Simulation summary

In6P3As2Sb (P1, no. 1), neutral indium interstitial (In_i), 24-atom cell, from the pure elements
functional: PET-OMat-S (machine-learned potential)
E_f: 2.18 eV

Ga8Se7S (P3m1), neutral Se vacancy (site 7 of 7), 48-atom cell, from the pure elements
functional: PBE+D3(BJ)
E_f: 2.77 eV

Al4Ga2PAs5 (P3m1, no. 156), neutral arsenic-on-gallium antisite (AsGa) (site 1 of 2), 36-atom cell, from the pure elements
functional: PET-OMAD-S (machine-learned potential)
E_f: 1.90 eV

GeSi2N4 (P21/m, no. 11), neutral silicon vacancy (VSi) (site 2 of 2), 28-atom cell, from the pure elements
functional: PBE
remark: doubtful: it includes the strain energy of another functional's geometry
E_f: 11.26 eV

Al4Sb3As (P-43m, no. 215), neutral antimony-on-arsenic antisite (SbAs), 32-atom cell, from the pure elements
functional: MACE-MPA-0 (machine-learned potential)
E_f: 0.51 eV

SnMo3S8 (P-6m2, no. 187), neutral molybdenum vacancy (VMo) (site 2 of 2), 36-atom cell, from the pure elements
functional: r²SCAN+D3(BJ)
E_f: 6.11 eV

AlInPAs (Pm, no. 6), neutral aluminum vacancy (VAl) (site 2 of 3), 24-atom cell, from the pure elements
functional: AM05
remark: doubtful: it includes the strain energy of another functional's geometry
E_f: 4.12 eV

MoSi2 (Fmmm, no. 69), neutral silicon-on-molybdenum antisite (SiMo), under +0.75% of biaxial strain in the (110) plane, 27-atom cell, Si-rich
functional: SCAN
remark: doubtful: it includes the strain energy of another functional's geometry
E_f: 4.14 eV

Ga5PAs4 (Cm, no. 8), neutral arsenic vacancy (VAs) (site 4 of 4), 30-atom cell, from the pure elements
functional: r²SCAN+D3(BJ)
remark: doubtful: it includes the strain energy of another functional's geometry
E_f: 3.90 eV

GeSb2Se2Te2 (R3m, no. 160), neutral antimony vacancy (VSb) (next to 3 Se and 3 Te), 28-atom cell, from the pure elements
functional: rev-vdW-DF2
E_f: 1.35 eV

NiRhAs (P4/nmm, no. 129), neutral arsenic-on-rhodium antisite (AsRh), 24-atom cell, from the pure elements
functional: LDA
remark: doubtful: it includes the strain energy of another functional's geometry
E_f: 2.69 eV

C16 FeZr2, neutral iron interstitial (Fe_i), 24-atom cell, Fe-rich
functional: PET-OMat-S (machine-learned potential)
E_f: 0.86 eV

SnGeSiN4 (P21/m, no. 11), neutral nitrogen-on-germanium antisite (NGe), 28-atom cell, from the pure elements
functional: SevenNet-l3i5 (machine-learned potential)
E_f: 6.69 eV

Ge3Si3N8 (C2), neutral Ge-on-Si antisite (site 2 of 2), 28-atom cell, from the pure elements
functional: PBE
remark: doubtful: it includes the strain energy of another functional's geometry
E_f: 2.60 eV

RuGe (Pm-3m, no. 221), neutral ruthenium vacancy (VRu), 32-atom cell, Ru-rich
functional: r2SCAN
E_f: 1.44 eV

Mg2Si (Fm-3m, no. 225), neutral silicon interstitial (Si_i), 24-atom cell, Si-rich
functional: PBEsol
E_f: 1.74 eV